DFT results

We ran transition-state theory on optB88-vdW//r²SCAN+rVV10 on the reaction O-H* + Hf(NEtMe)4 → O-Hf(NEtMe)3* + HNEtMe (Hf(NEtMe)4 = tetrakis(ethylmethylamido)hafnium) at a full inhibitor layer of bis(dimethylamino)dimethylsilane (bound by SiMe2(NMe2)2 + H* → SiC4H12N* + C2H7N; 1.7 per nm²), less one molecule per cell, on OH-terminated amorphous HfO2 (6.7 OH nm⁻²) (1.19 nm² surface unit cell, gas-phase pressure of 10 Pa) (remark: not checked against measurements; crowded by its periodic images; one patch of a glass that a learned potential made; other bonds change too; with estimated vibrations) and found that its log10(net TOF / s⁻¹) at 150 °C, without competing reactions is 4.1, its log10(net TOF / s⁻¹) at 250 °C, without competing reactions is 4.1 and its log10(net TOF / s⁻¹) at 350 °C, without competing reactions is 4.0. When the reaction O-H* + hexyne → O-(hexyne·H)* (hexyne = 3-hexyne) on hydroxylated monoclinic ZrO2 (-111) surface with a bridging OH density of 4.5 nm⁻² (1.33 nm² surface unit cell, gas-phase pressure of 10 Pa) is calculated with transition-state theory on HSE06-D3(BJ)//r²SCAN+rVV10 (remark: r2SCAN+rVV10 missed its lab check on sticking probabilities; a lower path may exist; the product can fall back, so it assumes a further step that takes 1 s), the log10(net TOF / s⁻¹) at 150 °C, without competing reactions is -5.0, the log10(net TOF / s⁻¹) at 250 °C, without competing reactions is -4.2, the log10(net TOF / s⁻¹) at 350 °C, without competing reactions is -4.3 and the log10(net TOF / s⁻¹) at 450 °C, without competing reactions is -5.6. We ran transition-state theory on r²SCAN+rVV10 on the reaction [C4H9S]* + Hf(NMe2)4 → NMe2* + [C4H9S]Hf(NMe2)3 (Hf(NMe2)4 = tetrakis(dimethylamido)hafnium) at a full inhibitor layer of butanethiol (bound by BuSH → C4H9S* + ½ H2; 5.9 per nm²) on bare Mo(110) slab (1.54 nm² surface unit cell, gas-phase pressure of 10 Pa) (remark: not checked against measurements; an inhibitor lifts off the surface, over an unknown barrier; from a constrained structure, not a true saddle; the final products' energy is unknown; with estimated vibrations) and found that its log10(net TOF / s⁻¹) at 150 °C, without competing reactions is -78.1, its log10(net TOF / s⁻¹) at 250 °C, without competing reactions is -64.4 and its log10(net TOF / s⁻¹) at 350 °C, without competing reactions is -55.0. When the reaction OH* + EtOH → OEt* + H2O (EtOH = ethanol) on amorphous WO3 with an OH density of 4.1 nm⁻², as a model of native W oxide (1.46 nm² surface unit cell, gas-phase pressure of 10 Pa) is calculated with transition-state theory on optB88-vdW//r²SCAN+rVV10 (remark: r2SCAN+rVV10 missed its lab check on sticking probabilities; one patch of a glass that a learned potential made), the log10(net TOF / s⁻¹) at 150 °C, without competing reactions is -5.3, the log10(net TOF / s⁻¹) at 250 °C, without competing reactions is -4.4, the log10(net TOF / s⁻¹) at 350 °C, without competing reactions is -3.8 and the log10(net TOF / s⁻¹) at 450 °C, without competing reactions is -3.3. When the reaction Ru(tmm)(CO)3 → Ru(tmm)(CO)2* + CO* (Ru(tmm)(CO)3 = tricarbonyl(trimethylenemethane)ruthenium) at a full inhibitor layer of aniline (bound by aniline → C6H6N* + H*; 4.5 per nm²), less one molecule per cell, on clean (001) surface of C54-TiSi2 (1.57 nm² surface unit cell, gas-phase pressure of 10 Pa) is calculated with transition-state theory on r²SCAN+rVV10 (remark: not checked against measurements; a spectator ligand has slipped on or left its metal; from a constrained structure, not a true saddle; other bonds change too; the inhibitors move aside, over an unknown barrier; the product can fall back, so it assumes a further step that takes 1 s; the slab has a lower form; the top may be a constrained point on the way into the layer; with estimated vibrations), the log10(net TOF / s⁻¹) at 150 °C, without competing reactions is -19.5, the log10(net TOF / s⁻¹) at 250 °C, without competing reactions is -18.7 and the log10(net TOF / s⁻¹) at 350 °C, without competing reactions is -18.2. When the reaction O-H* + TaCl5 → O-TaCl4* + HCl at a full inhibitor layer of (dimethylamino)trimethylsilane (bound by SiMe3(NMe2) + H* → SiC3H9* + C2H7N; 0.7 per nm²) on methylated a-SiO2 slab modeling SiOCH, bearing 2.8 Si-CH3 groups and 1.4 OH groups per nm² (1.45 nm² surface unit cell, gas-phase pressure of 10 Pa) is calculated with transition-state theory on HSE06-D3(BJ)//r²SCAN+rVV10 (remark: not checked against measurements; one patch of a glass that a learned potential made; the slab may have a lower form; with estimated vibrations), the log10(net TOF / s⁻¹) at 250 °C, without competing reactions is -14.6, the log10(net TOF / s⁻¹) at 400 °C, without competing reactions is -11.5 and the log10(net TOF / s⁻¹) at 550 °C, without competing reactions is -9.5. When the reaction C2F3O2* → CF3* + CO2 at a full inhibitor layer of CF3COOH (bound by CF3COOH → C2O2F3* + ½ H2; 6.1 per nm²) on bare Cu(111) slab (supercell area of 1.48 nm²) is calculated with transition-state theory on optB88-vdW//r²SCAN+rVV10 (remark: r2SCAN+rVV10 missed its lab check on layers' densities and losses; faster ways of decomposing weren't searched; other bonds change too; with estimated vibrations), the log10(net TOF / s⁻¹) at 150 °C, without competing reactions is -18.4, the log10(net TOF / s⁻¹) at 250 °C, without competing reactions is -12.4, the log10(net TOF / s⁻¹) at 350 °C, without competing reactions is -8.3 and the log10(net TOF / s⁻¹) at 450 °C, without competing reactions is -5.3. We ran transition-state theory on r²SCAN+rVV10 on the reaction Ru(chd)(CO)3 → C9H7O3Ru* + H* (by C-H scission, on the surface's metal atoms; Ru(chd)(CO)3 = tricarbonyl(1,3-cyclohexadiene)ruthenium) at a full inhibitor layer of acetylacetone (enol) (bound by Hacac → C5H7O2* + ½ H2; 3.4 per nm²) on clean TiN(100) surface (1.78 nm² surface unit cell, gas-phase pressure of 10 Pa) (remark: not checked against measurements; from a constrained structure, not a true saddle; its electronic state is in doubt; the final products' energy is unknown; with estimated vibrations) and found that its log10(net TOF / s⁻¹) at 150 °C, without competing reactions is -54.2, its log10(net TOF / s⁻¹) at 250 °C, without competing reactions is -44.2 and its log10(net TOF / s⁻¹) at 350 °C, without competing reactions is -37.4. When the reaction N-H* + HfCl4 → N-HfCl3* + HCl at a full inhibitor layer of HCOOH (bound by HCOOH + NH2* → CHO2* + NH3; 4.3 per nm²), less one molecule per cell, on amorphous Si3N4 surface with 4.3 NH2 nm⁻² and 4.3 NH nm⁻² (1.16 nm² surface unit cell, gas-phase pressure of 10 Pa) is calculated with transition-state theory on HSE06-D3(BJ)//r²SCAN+rVV10 (remark: not checked against measurements; its edge-sharing tetrahedra may be unusually reactive; one patch of a glass that a learned potential made; the slab has a lower form; with estimated vibrations), the log10(net TOF / s⁻¹) at 150 °C, without competing reactions is -5.3, the log10(net TOF / s⁻¹) at 250 °C, without competing reactions is -1.5 and the log10(net TOF / s⁻¹) at 350 °C, without competing reactions is -0.1. When the reaction O-[C2H6ClSi]* + MoCl5 → O-MoCl4* + [C2H6ClSi]Cl at a full inhibitor layer of dichlorodimethylsilane (bound by SiMe2Cl2 + H* → SiC2H6Cl* + HCl; 3.6 per nm²) on OH-terminated amorphous Al2O3 (7.2 OH nm⁻²) (1.11 nm² surface unit cell, gas-phase pressure of 10 Pa) is calculated with transition-state theory on r²SCAN+rVV10 (remark: not checked against measurements; from a constrained structure, not a true saddle; one patch of a glass that a learned potential made; the final products' energy is unknown; the slab has a lower form; with estimated vibrations), the log10(net TOF / s⁻¹) at 250 °C, without competing reactions is -31.7, the log10(net TOF / s⁻¹) at 400 °C, without competing reactions is -25.2 and the log10(net TOF / s⁻¹) at 550 °C, without competing reactions is -21.0. When the reaction Mo(CO)6 → Mo(CO)5* + CO* at a full inhibitor layer of iodoethane (bound by EtI → C2H4* + I* + ½ H2; 2.7 per nm²) on bare W(110) slab (1.48 nm² surface unit cell, gas-phase pressure of 10 Pa) is calculated with transition-state theory on r²SCAN+rVV10 (remark: not checked against measurements; from a constrained structure, not a true saddle; the inhibitors move aside, over an unknown barrier; the product can fall back, so it assumes a further step that takes 1 s; the top may be a constrained point on the way into the layer; with estimated vibrations), the log10(net TOF / s⁻¹) at 150 °C, without competing reactions is -2.9, the log10(net TOF / s⁻¹) at 250 °C, without competing reactions is -3.6 and the log10(net TOF / s⁻¹) at 350 °C, without competing reactions is -5.4. When the reaction [C2F3O2]* + Ru(tmm)(CO)3 → [C2F3O2]Ru(tmm)(CO)2* + CO (Ru(tmm)(CO)3 = tricarbonyl(trimethylenemethane)ruthenium) at a full inhibitor layer of CF3COOH (bound by CF3COOH → C2O2F3* + ½ H2; 6.3 per nm²) on bare Ru(0001) (1.57 nm² cell, gas at 10 Pa) is calculated with transition-state theory on rev-vdW-DF2//r²SCAN+rVV10 (remark: not checked against measurements; a higher saddle may lie on the way; a spectator ligand has slipped on or left its metal; with estimated vibrations), the log10(net TOF / s⁻¹) at 150 °C, without competing reactions is -37.4, the log10(net TOF / s⁻¹) at 250 °C, without competing reactions is -30.5 and the log10(net TOF / s⁻¹) at 350 °C, without competing reactions is -25.8. When the reaction C6H11O* + H2 → C6H12O + H* at a full inhibitor layer of 3-hexyne (bound by hexyne + H* → C6H11*; 2.8 per nm²) on Cu2O(100) with 5.6 bridging OH per 100 Å² (model for the native oxide on copper) (1.43 nm² surface unit cell, gas-phase pressure of 10 Pa) is calculated with transition-state theory on optB88-vdW//r²SCAN+rVV10 (remark: r2SCAN+rVV10 missed its lab check on layers' densities and losses; an unconfirmed saddle; with estimated vibrations), the log10(net TOF / s⁻¹) at 150 °C, without competing reactions is -8.4, the log10(net TOF / s⁻¹) at 250 °C, without competing reactions is -6.1, the log10(net TOF / s⁻¹) at 350 °C, without competing reactions is -4.6 and the log10(net TOF / s⁻¹) at 450 °C, without competing reactions is -3.5. When the reaction O-H* + MoO2Cl2 → O-MoO2Cl* + HCl at a full inhibitor layer of butanethiol (bound by BuSH + OH* → C4H9S* + H2O; 2.7 per nm²) on amorphous TiO2 with 4.1 OH per nm² (1.46 nm² cell, gas at 10 Pa) is calculated with transition-state theory on HSE06-D3(BJ)//r²SCAN+rVV10 (remark: not checked against measurements; an unconfirmed saddle; one patch of a glass that a learned potential made; other bonds change too; the separated products may be too high; with estimated vibrations), the log10(net TOF / s⁻¹) at 250 °C, without competing reactions is 4.2, the log10(net TOF / s⁻¹) at 400 °C, without competing reactions is 4.1 and the log10(net TOF / s⁻¹) at 550 °C, without competing reactions is 3.8. We ran transition-state theory on optB88-vdW//r²SCAN+rVV10 on the reaction Si-H* + Hf(NMe2)4 → Si-Hf(NMe2)3* + HNMe2 (Hf(NMe2)4 = tetrakis(dimethylamido)hafnium) on Si0.5Ge0.5(100)-(2×1), with one H on each dimer atom (1.22 nm² cell, gas at 10 Pa) (remark: r2SCAN+rVV10 missed its lab check on sticking probabilities; a lower path may exist; one random arrangement of the alloy; with estimated vibrations) and found that its log10(net TOF / s⁻¹) at 150 °C, without competing reactions is 0.1, its log10(net TOF / s⁻¹) at 250 °C, without competing reactions is -0.4, its log10(net TOF / s⁻¹) at 350 °C, without competing reactions is -0.7 and its log10(net TOF / s⁻¹) at 450 °C, without competing reactions is -0.9. When the reaction O-H* + HfCp(NMe2)3 → O-Hf(C5H5)(NMe2)2* + HNMe2 (HfCp(NMe2)3 = (cyclopentadienyl)tris(dimethylamido)hafnium) on OH-terminated amorphous Ta2O5 (4.7 OH nm⁻²) (1.27 nm² surface unit cell, gas-phase pressure of 10 Pa) is calculated with transition-state theory on r²SCAN+rVV10 (remark: this method missed its lab check on sticking probabilities; an upper limit; no saddle was found; one patch of a glass that a learned potential made; the slab has a lower form), the log10(net TOF / s⁻¹) at 150 °C, without competing reactions is 4.1, the log10(net TOF / s⁻¹) at 250 °C, without competing reactions is 4.1, the log10(net TOF / s⁻¹) at 350 °C, without competing reactions is 4.0 and the log10(net TOF / s⁻¹) at 450 °C, without competing reactions is 4.0.